Computed values

When the appearance of H⁺ from gaseous RuHCl under electron impact (co-products: RuCl + 2 e⁻) is calculated with r²SCAN-D4//ωB97X-D3(BJ) (remark: not checked against measurements; a ground state's spin is unsure), the thermochemical threshold energy at 0 K is 16.18 eV.
When the dissociative attachment of a free electron to RhCl(OH) (gas phase, products Rh(OH)⁻ and Cl) is calculated with r²SCAN-D4//ωB97X-D3(BJ) (remark: not checked against measurements; a ground state's spin is unsure), the thermochemical threshold energy at 0 K is 2.60 eV.
When the gas-phase dissociative ionization e⁻ + HfCl3(SMe) → HfCl2(SMe)⁺ (rearranged) + Cl + 2 e⁻ is calculated with B2GP-PLYP-D3(BJ)//ωB97X-D3(BJ) (remark: not checked against measurements), the thermochemical threshold energy at 0 K is 12.49 eV.
When the gas-phase dissociative electron attachment e⁻ + Ni(EtCp)(OH) → Ni(EtCp)⁻ + OH is calculated with B2GP-PLYP-D3(BJ)//ωB97X-D3(BJ) (remark: not checked against measurements; a ground state's spin is unsure), the thermochemical threshold energy at 0 K is 2.88 eV.
When the gas-phase ion-pair formation e⁻ + SiMe2Br2 → SiMe2Br⁺ + Br⁻ + e⁻ is calculated with r²SCAN-D4//ωB97X-D3(BJ) (remark: not checked against measurements), the thermochemical threshold energy at 0 K is 7.51 eV.
We ran PBE0-D3(BJ)//ωB97X-D3(BJ) on the gas-phase ion-pair formation e⁻ + InMe2(acac) → InMe2⁺ + acac⁻ + e⁻ (acac: acetylacetonato) (remark: not checked against measurements) and found that its thermochemical threshold energy at 0 K is 7.10 eV.
We ran r²SCAN-D4//ωB97X-D3(BJ) on the gas-phase dissociative ionization e⁻ + SiF2(OH) → SiF2 + OH⁺ + 2 e⁻ (remark: not checked against measurements) and found that its thermochemical threshold energy at 0 K is 16.63 eV.
When the electron-induced heterolytic cleavage ZrHCl2 → ZrHCl⁺ + Cl⁻ in the gas phase is calculated with r²SCAN-D4//ωB97X-D3(BJ) (remark: not checked against measurements), the thermochemical threshold energy at 0 K is 8.85 eV.
We ran ωB97M-V//ωB97X-D3(BJ) on the gas-phase dissociative electron attachment e⁻ + HC3N → NCC⁻ + CH (parent molecule: cyanoacetylene) (remark: not checked against measurements) and found that its thermochemical threshold energy at 0 K is 6.32 eV.
When the gas-phase dissociative ionization e⁻ + Nb(O)Me → NbMe + O⁺ + 2 e⁻ is calculated with r²SCAN-D4//ωB97X-D3(BJ) (remark: not checked against measurements), the thermochemical threshold energy at 0 K is 21.30 eV.
We ran r²SCAN-D4//ωB97X-D3(BJ) on gas-phase W(CO)4⁺ production via e⁻ + W(CO)4(N2) → W(CO)4⁺ + N2 + 2e⁻ (remark: not checked against measurements) and found that its thermochemical threshold energy at 0 K is 9.54 eV.
When the electron-induced heterolytic cleavage SiFClI2 → SiFI2⁺ + Cl⁻ in the gas phase is calculated with r²SCAN-D4//ωB97X-D3(BJ) (remark: not checked against measurements), the thermochemical threshold energy at 0 K is 8.50 eV.
We ran ωB97M-V//ωB97X-D3(BJ) on the gas-phase dissociative ionization e⁻ + Ti(NH2)(NMe2) → Ti(NMe2)⁺ + NH2 + 2 e⁻ (remark: not checked against measurements; a structure keeps a stray imaginary mode) and found that its thermochemical threshold energy at 0 K is 9.86 eV.
We ran PBE0-D3(BJ)//ωB97X-D3(BJ) on the dissociative (e,2e) ionization of gas-phase GeH2(CO) to CO⁺ and neutral GeH2 (remark: not checked against measurements) and found that its thermochemical threshold energy at 0 K is 14.89 eV.
When the gas-phase dissociative ionization e⁻ + Te(OH)(OiPr) → Te(OiPr)⁺ + OH + 2 e⁻ is calculated with CCSD(T)//ωB97X-D3(BJ) (remark: not checked against measurements), the thermochemical threshold energy at 0 K is 10.96 eV.
We ran PBE0-D3(BJ)//ωB97X-D3(BJ) on the gas-phase dissociative electron attachment e⁻ + CrO2HEt → Cr(O)HEt⁻ + O (remark: not checked against measurements; the double hybrid and the other functionals disagree) and found that its thermochemical threshold energy at 0 K is 3.12 eV.